Bi5Al3Cl12 (R-3c, no. 167) by r²SCAN and r²SCAN+rVV10 -> static permittivity 12
Pb2(PO4)I (P21/c) by r2SCAN meta-GGA -> static permittivity 25